Calculated properties

When an In atom (bonded to 4 O; 2.21 Å from the defect) at an O vacancy (charge +2; the missing O was bonded to 1 In, 1 Ga and 1 Zn; nearest metals In at 2.2 Å, Zn at 2.2 Å, Ga at 2.8 Å, Zn at 3.1 Å and In at 3.5 Å) in low-density amorphous InGaZnO4 (5.24 g/cm³) is calculated with HSE06 on r2SCAN geometries (remark: such values missed their lab check, which had only other elements; a learned potential made the glass; includes a lasting rearrangement of the glass), the quadrupole coupling C_Q of ¹¹⁵In is 274 MHz.